Calculations on In2Mg4Ba3 (space group C2/m) with DFT-r2SCAN yield an imaginary part of the interband dielectric function at 0.5 eV of 51, an imaginary part of the interband dielectric function at 0.75 eV of 41, an imaginary part of the interband dielectric function at 1 eV of 36, an imaginary part of the interband dielectric function at 1.25 eV of 26, an imaginary part of the interband dielectric function at 1.5 eV of 18 and an imaginary part of the interband dielectric function at 2 eV of 11.
Calculations on Mn5Si3-type Nb5Si3 with DFT-r2SCAN yield an imaginary part of the interband dielectric function at 3 eV of 18 and an imaginary part of the interband dielectric function at 5 eV of 10.
Calculations on SnInY2 (space group Amm2) with DFT-r2SCAN yield an imaginary part of the interband dielectric function at 0.5 eV of 29, an imaginary part of the interband dielectric function at 0.75 eV of 25, an imaginary part of the interband dielectric function at 1 eV of 15, an imaginary part of the interband dielectric function at 1.25 eV of 11, an imaginary part of the interband dielectric function at 1.5 eV of 14 and an imaginary part of the interband dielectric function at 2 eV of 14.
Calculations on BaScPt (space group P4/nmm) with r²SCAN+rVV10 yield an imaginary part of the interband dielectric function at 0.5 eV of 36, an imaginary part of the interband dielectric function at 0.75 eV of 21, an imaginary part of the interband dielectric function at 1 eV of 22, an imaginary part of the interband dielectric function at 1.25 eV of 27, an imaginary part of the interband dielectric function at 1.5 eV of 25 and an imaginary part of the interband dielectric function at 2 eV of 12.
Calculations on La2Pd2Cu (space group C2/m) with DFT-r2SCAN yield an imaginary part of the interband dielectric function at 3 eV of 12 and an imaginary part of the interband dielectric function at 5 eV of 6.7.
With DFT-r2SCAN, we obtain for AuMg2Ba (space group Cmcm) an imaginary part of the interband dielectric function at 3 eV of 5.4 and an imaginary part of the interband dielectric function at 5 eV of 3.9.
With DFT-r2SCAN, we obtain for Ca3Pt7Si2 (space group R-3m) an imaginary part of the interband dielectric function at 3 eV of 9.2 and an imaginary part of the interband dielectric function at 5 eV of 5.5.
Calculations on Zr3BP (space group Cmcm) with DFT-r2SCAN yield an imaginary part of the interband dielectric function at 0.5 eV of 36, an imaginary part of the interband dielectric function at 0.75 eV of 28, an imaginary part of the interband dielectric function at 1 eV of 22, an imaginary part of the interband dielectric function at 1.25 eV of 16, an imaginary part of the interband dielectric function at 1.5 eV of 21 and an imaginary part of the interband dielectric function at 2 eV of 21.
With DFT-r2SCAN, we obtain for Hf4WIn3 (space group P4/mmm) an imaginary part of the interband dielectric function at 0.5 eV of 39, an imaginary part of the interband dielectric function at 0.75 eV of 30, an imaginary part of the interband dielectric function at 1 eV of 30, an imaginary part of the interband dielectric function at 1.25 eV of 27, an imaginary part of the interband dielectric function at 1.5 eV of 26 and an imaginary part of the interband dielectric function at 2 eV of 26.
With DFT-r2SCAN, we obtain for In3NiMgLa (space group Pmma) an imaginary part of the interband dielectric function at 0.5 eV of 28, an imaginary part of the interband dielectric function at 0.75 eV of 32, an imaginary part of the interband dielectric function at 1 eV of 36, an imaginary part of the interband dielectric function at 1.25 eV of 45, an imaginary part of the interband dielectric function at 1.5 eV of 47 and an imaginary part of the interband dielectric function at 2 eV of 27.
Calculations on NiTaAs (space group Pnma) with DFT-r2SCAN yield an imaginary part of the interband dielectric function at 3 eV of 18 and an imaginary part of the interband dielectric function at 5 eV of 9.9.
Calculations on Bi2Sn2In3 (space group Immm) with r²SCAN+rVV10 yield an imaginary part of the interband dielectric function at 3 eV of 11 and an imaginary part of the interband dielectric function at 5 eV of 2.3.
With DFT-r2SCAN, we obtain for SnY4CSb (space group Cmcm) an imaginary part of the interband dielectric function at 3 eV of 12 and an imaginary part of the interband dielectric function at 5 eV of 8.2.
With DFT-r2SCAN, we obtain for ZnSr (space group Pm-3m) an imaginary part of the interband dielectric function at 0.5 eV of 57, an imaginary part of the interband dielectric function at 0.75 eV of 48, an imaginary part of the interband dielectric function at 1 eV of 17, an imaginary part of the interband dielectric function at 1.25 eV of 9.6, an imaginary part of the interband dielectric function at 1.5 eV of 7.9 and an imaginary part of the interband dielectric function at 2 eV of 11.
Calculations on CaPtGe2 (space group Cmcm) with DFT-r2SCAN yield an imaginary part of the interband dielectric function at 3 eV of 13 and an imaginary part of the interband dielectric function at 5 eV of 6.8.
Calculations on AgRu2Y4 (space group R-3m) with DFT-r2SCAN yield an imaginary part of the interband dielectric function at 3 eV of 11 and an imaginary part of the interband dielectric function at 5 eV of 8.2.
With DFT-r2SCAN, we obtain for HfPo (space group P6_3/mmc) an imaginary part of the interband dielectric function at 0.5 eV of 44, an imaginary part of the interband dielectric function at 0.75 eV of 42, an imaginary part of the interband dielectric function at 1 eV of 37, an imaginary part of the interband dielectric function at 1.25 eV of 32, an imaginary part of the interband dielectric function at 1.5 eV of 27 and an imaginary part of the interband dielectric function at 2 eV of 23.
With DFT-r2SCAN, we obtain for IrSc2Li (space group Fm-3m) an imaginary part of the interband dielectric function at 3 eV of 13 and an imaginary part of the interband dielectric function at 5 eV of 11.
With DFT-r2SCAN, we obtain for Ni7GeSb2P2 (space group I4/mmm) an imaginary part of the interband dielectric function at 0.5 eV of 61, an imaginary part of the interband dielectric function at 0.75 eV of 55, an imaginary part of the interband dielectric function at 1 eV of 40, an imaginary part of the interband dielectric function at 1.25 eV of 51, an imaginary part of the interband dielectric function at 1.5 eV of 41 and an imaginary part of the interband dielectric function at 2 eV of 21.
Calculations on Hf8C5 (space group R-3m) with DFT-r2SCAN yield an imaginary part of the interband dielectric function at 3 eV of 9.9 and an imaginary part of the interband dielectric function at 5 eV of 7.3.
Calculations on YPt5Ge (space group P4/mmm) with DFT-r2SCAN yield an imaginary part of the interband dielectric function at 3 eV of 18 and an imaginary part of the interband dielectric function at 5 eV of 9.8.
With DFT-r2SCAN, we obtain for Al5RhSc (space group P4/mmm) an imaginary part of the interband dielectric function at 3 eV of 15 and an imaginary part of the interband dielectric function at 5 eV of 9.0.
Calculations on AuPd5P2 (space group Immm) with DFT-r2SCAN yield an imaginary part of the interband dielectric function at 3 eV of 10 and an imaginary part of the interband dielectric function at 5 eV of 7.0.
With DFT-r2SCAN, we obtain for La3Au4Si2 (space group C2/m) an imaginary part of the interband dielectric function at 0.5 eV of 30, an imaginary part of the interband dielectric function at 0.75 eV of 35, an imaginary part of the interband dielectric function at 1 eV of 35, an imaginary part of the interband dielectric function at 1.25 eV of 31, an imaginary part of the interband dielectric function at 1.5 eV of 26 and an imaginary part of the interband dielectric function at 2 eV of 14.
Calculations on AlCuYb (space group P-62m) with DFT-r2SCAN yield an imaginary part of the interband dielectric function at 0.5 eV of 81, an imaginary part of the interband dielectric function at 0.75 eV of 76, an imaginary part of the interband dielectric function at 1 eV of 41, an imaginary part of the interband dielectric function at 1.25 eV of 25, an imaginary part of the interband dielectric function at 1.5 eV of 19 and an imaginary part of the interband dielectric function at 2 eV of 15.
With DFT-r2SCAN, we obtain for Sn12Cu4Sr (space group Im-3) an imaginary part of the interband dielectric function at 3 eV of 12 and an imaginary part of the interband dielectric function at 5 eV of 4.4.
Calculations on C24H24Cl6Sb (space group P-1) with r²SCAN+rVV10 yield an imaginary part of the interband dielectric function at 3 eV of 0.52 and an imaginary part of the interband dielectric function at 5 eV of 0.93.
Calculations on AlNi8Si2 (space group Immm) with DFT-r2SCAN yield an imaginary part of the interband dielectric function at 3 eV of 8.1 and an imaginary part of the interband dielectric function at 5 eV of 7.4.
With DFT-r2SCAN, we obtain for Pt5HfSi (space group P4/mmm) an imaginary part of the interband dielectric function at 0.5 eV of 8.0, an imaginary part of the interband dielectric function at 0.75 eV of 12, an imaginary part of the interband dielectric function at 1 eV of 15, an imaginary part of the interband dielectric function at 1.25 eV of 17, an imaginary part of the interband dielectric function at 1.5 eV of 21 and an imaginary part of the interband dielectric function at 2 eV of 36.
Calculations on AgBi2S4 (space group Fd-3m) with r²SCAN+rVV10 yield an imaginary part of the interband dielectric function at 0.5 eV of 13, an imaginary part of the interband dielectric function at 0.75 eV of 4.8, an imaginary part of the interband dielectric function at 1 eV of 3.3, an imaginary part of the interband dielectric function at 1.25 eV of 2.7, an imaginary part of the interband dielectric function at 1.5 eV of 3.7 and an imaginary part of the interband dielectric function at 2 eV of 3.4.
With DFT-r2SCAN, we obtain for Mg5RhIr2 (space group Pbam) an imaginary part of the interband dielectric function at 0.5 eV of 76, an imaginary part of the interband dielectric function at 0.75 eV of 71, an imaginary part of the interband dielectric function at 1 eV of 48, an imaginary part of the interband dielectric function at 1.25 eV of 39, an imaginary part of the interband dielectric function at 1.5 eV of 27 and an imaginary part of the interband dielectric function at 2 eV of 19.
Calculations on V4GeAsN2 (space group P-6m2) with DFT-r2SCAN yield an imaginary part of the interband dielectric function at 3 eV of 13 and an imaginary part of the interband dielectric function at 5 eV of 10.